First-principles data

Task: estimate the r2SCAN meta-GGA result for InSn5 (space group P-1).
Answer: zz component of the In electric-field-gradient tensor in its principal axis system -5.81 ×10²¹ V/m², quadrupole asymmetry parameter for indium 0.24, magnitude of the In quadrupole coupling constant 109 MHz and In NQR frequency ν_NQR (highest line) 18.0 MHz

Task: estimate the r2SCAN meta-GGA result for Zr4Co2In3Ga2 (space group P2/m).
Answer: volume per atom 19.1 A^3/atom

Q: What does r2SCAN+rVV10 give for C10H8ClN3O2Zn (space group P-1)?
A: The n-type DOS effective mass is 6.7 m_0, the effective density of states in the conduction band at 300 K is 4.3e+20 per cm³, the gap to the next-higher conduction band is 0.26 eV, the mh is 16 m_0, the hole DOS mass mdh is 9.4 m_0 and the effective density of states in the valence band at 300 K is 7.2e+20 per cm³.

Q: What does r2SCAN+U give for AgPuRuO6 (space group C2/c)?
A: The mean Ag Bader volume is 16.3 Å3, the mean Pu Bader volume is 15.4 Å3, the mean Ru Bader volume is 10.0 Å3 and the mean O Bader volume is 13.0 Å3.

Q: What does r2SCAN meta-GGA give for Sc4IrTe (space group Pnma)?
A: The zz component of the Te electric-field-gradient tensor in its principal axis system is -7.04 ×10²¹ V/m² and the quadrupole asymmetry parameter for tellurium is 0.78.

Task: estimate the HSE06 hybrid DFT result for C3H5N7O2 (space group Cc).
Answer: calculated minimum direct band gap 4.45 eV and calculated E_gap with SO coupling 4.16 eV

Q: What does r2SCAN meta-GGA give for RhPt4 (space group R-3m)?
A: The magnetic moment is 0.00 μB per atom.

Q: What does r2SCAN meta-GGA give for Li2MnVSe4 (space group P2/m)?
A: The magnetic moment is 0.75 μB per atom.

Q: What does r2SCAN+U give for Fe7Si2O12 (space group C2/c)?
A: The ΔEf is -2.00 eV per atom.

Q: What does r2SCAN meta-GGA give for Pd3VS4 (space group P-43m)?
A: The unscreened Drude plasma energy is 2.61 eV, the energy of the lowest plasmon mode is 12.87 eV, the solar absorptivity of the opaque material is 63 %, the daylight transmittance of a 10 nm film is 49 % and the average interband contribution to Im(ε) in the 800–2500 nm range is 8.2.

Q: What does r2SCAN meta-GGA give for BaNiHfS3 (space group Cmcm)?
A: The Pugh's ratio B/G is 1.82, the speed of longitudinal sound waves is 4.67 km/s, the transverse sound velocity is 2.63 km/s, the average sound velocity is 2.93 km/s, the θD is 319 K and the κL,min is 0.74 W/mK.

Q: What does r2SCAN meta-GGA give for LaRhCu (space group Imma)?
A: The C_abs/V of a small sphere in water (400–700 nm) is 12 μm²/μm³ and the C_abs/V of a small sphere in water (700–1350 nm) is 4.4 μm²/μm³.

Q: What does r2SCAN meta-GGA give for Hf3Pt5 (space group P4/mmm)?
A: The electron occupation of the 5d subshell per hafnium atom is 2.9, the mean energy of the filled hafnium 5d states measured from the Fermi level is -3.21 eV, the electron occupation of the 5d subshell per platinum atom is 8.9 and the mean energy of the filled platinum 5d states measured from the Fermi level is -3.50 eV.

Q: What does r2SCAN+rVV10 give for cotunnite-type tin dichloride (space group Pnma)?
A: The hole effective mass along c is 1.3 m_0, the hole effective mass along a is 1.5 m_0 and the mh* along b is 2.6 m_0.

Task: estimate the r2SCAN meta-GGA result for Sc6SnP2Se3 (space group C2/m).
Answer: electron occupation of the 3d subshell per scandium atom 1.8, mean energy of the filled scandium 3d states measured from the Fermi level -3.01 eV, electron occupation of the 5s subshell per tin atom 1.4, mean energy of the filled tin 5s states measured from the Fermi level -7.69 eV, electron occupation of the 5p subshell per tin atom 3.3 and mean energy of the filled tin 5p states measured from the Fermi level -2.02 eV

Task: estimate the r2SCAN meta-GGA result for Ba3Sc2ZrO9 (space group P-3m1).
Answer: shear modulus G 69.0 GPa, modulus of elasticity 177 GPa, negative ratio of transverse to axial strain 0.28, density 5.54 g cm⁻³, bulk modulus −V(∂P/∂V) 136 GPa and A^U 0.24